Computed values

beta-Ga2O3 (No. 12), Ca_{Ga}-V_{Ga}, charge -1, spin 1/2, on the Ga site with 4 O at a mean 1.84 Å and the Ga site with 6 O at a mean 2.00 Å, about C1 symmetry, nucleus: Ga with 4 O at 1.83 to 1.85 Å, 3.96 Å from the atom with the most spin; PBEsol on HSE06 geometries; C_Q(⁶⁹Ga) 16.6 MHz; spin-up minus spin-down electron count in the atom's Voronoi cell 0.002 electrons
wurtzite GaN, Cd_{Ga}-Fe_{Ga}, charge -1, spin 5/2, about Cs symmetry, nucleus: Ga with 4 N at 1.90 to 1.95 Å, 3.24 Å from the atom with the most spin, mean of 2 alike; HSE06; C_Q(⁶⁹Ga) -11.7 MHz; quadrupolar asymmetry parameter η_Q 0.29; spin-up minus spin-down electron count in the atom's Voronoi cell 0.008 electrons; s-orbital spin population in the atom's PAW sphere 0.002 electrons; l = 1 component of the spin population in the atom's PAW sphere 0.004 electrons; d-orbital spin population in the atom's PAW sphere 0.003 electrons